Within r2SCAN with half a core hole, the O atom (of those within 4 Å) whose 1s level changes most at an O vacancy (charge 0) in amorphous Ga-Zn oxide (Ga:Zn = 1:5) (remark: such values missed their lab check; a learned potential made the glass; some sites include a lasting rearrangement of the glass) is found to have an averaged shift in the mean absorption energy of the O K edge relative to the same atom without the defect, 3 sites bonded to 3 Zn of 0.03 eV and an averaged shift in the mean absorption energy of the O K edge relative to the same atom without the defect, 9 sites bonded to 4 Zn of -0.02 eV.